DFT results

PBEsol gives a-TiSi (melt-and-quench method) (remark: a learned potential made the glass) a shortest d(Si–Si) of 2.27 Å, a min. Si-to-Ti NN distance of 2.36 Å and a shortest d(Ti–Ti) of 2.56 Å.